DFT results

[revTPSS] HfPbO4 in I-4m2: enthalpy of formation = -2.15 eV atom⁻¹
[SCAN] LiNbOsPb in F4̄3m: enthalpy of formation = -0.13 eV atom⁻¹
[GGA-PBEsol] Ge₃Se₄Sn₂Te in R3m: enthalpy of formation = -0.28 eV atom⁻¹
[DFT-LDA] MnMo₂Ta in Immm: enthalpy of formation = -0.01 eV atom⁻¹